DFT results

CrSnS2 (R-3m), uud spin arrangement
functional: WC
total magnetic moment per atom: 0.2 μB per atom

BaZn2Si (Cmcm)
functional: PBEsol
formation energy from the elements: -0.2 eV per atom

TaWIrCo5 (Amm2)
functional: PBEsol
Debye temperature from elastic constants: 466.4 K

Ru2CoPt4Ti (P4/mmm)
functional: PET-OMat-S (machine-learned potential)
remark: not the ground state
softest optical mode frequency at q = 0 (negative if unstable): 84.38 1/cm

La2Co4MgZn (Amm2)
functional: HSE06
remark: doubtful
formation energy from the elements: 0.0 eV per atom

ZnCu7 (Fm-3m)
functional: PBEsol
softest optical mode frequency at q = 0 (negative if unstable): 107.5 1/cm

TaPd12 (Im-3)
functional: r2SCAN
νH: 0.382
polycrystalline longitudinal sound velocity: 4.388 km s⁻¹
speed of sound (shear waves, polycrystal): 1.917 km s⁻¹
Debye temperature from elastic constants: 257.8 K

Hf3Ta3GeSi2 (P-62m)
functional: LDA
formation energy from the elements: -0.6 eV per atom

ordered Hf0.5Zr0.5Zn2 (Immm)
functional: MACE-MPA-0 (machine-learned potential)
Voigt–Reuss–Hill shear modulus: 60.96 GPa
VRH Young's modulus: 149.2 GPa
νH: 0.224
polycrystalline longitudinal sound velocity: 4.469 km s⁻¹
speed of sound (shear waves, polycrystal): 2.666 km s⁻¹
Debye temperature from elastic constants: 340.7 K

Ti2MoNi (P4/mmm)
functional: r2SCAN
crystal density: 7.134 g/cm^3
mean NN distance: 2.662 Å
unit-cell edge length a: 3.112 Å
c-axis length: 6.019 Å
average of the 14 shortest interatomic distances from the Ni site: 2.838 Å

Pd2CoNi4 (Imm2)
functional: MACE-MPA-0 (machine-learned potential)
compression modulus: 191 GPa

cubic CoO (Fm-3m)
functional: HSE06
remark: not the ground state; doubtful: the run may have ended in a false, metastable or unconverged electronic or spin state
total magnetic moment per atom: 1.5 μB per atom

In4GaScSb6 (Pmm2)
functional: r2SCAN
harmonic average of the effective mass of holes over crystal directions: 0.199 m_e

WMo3Se3Te5 (P3m1)
functional: HSE03
calculated VBM–CBM gap: 0.4 eV

InAl5P2Sb4 (Cm)
functional: r2SCAN-L
volume: 27 Å³ per atom

FeZr2Ga2 (P4/mbm)
functional: r2SCAN
total magnetic moment per atom: 0.3 μB per atom